- SiO2 on polar Al0.25Ga0.75N surfaces, model's only Al atom bonded to three N in the Al0.25Ga0.75N in a stack: PBEsol on HSE06 geometries (remark: atoms' shifts narrowly missed their lab check; one small model of the interface; the frozen core made Al's shifts 12% off in test molecules) initial-state Al 2p binding-energy shift (relative to the mean line inside the Al0.25Ga0.75N) 0.49 eV
- Al2O3 on GaAs(001) (As-term.), model's only Al atom bonded to two As and two O in the amorphous Al2O3 in a stack: PBEsol on HSE06 geometries (remark: atoms' shifts narrowly missed their lab check; one small model of the interface; the frozen core made Al's shifts 12% off in test molecules) initial-state Al 2p chemical shift referenced to the mean peak position inside the amorphous Al2O3 layer -0.69 eV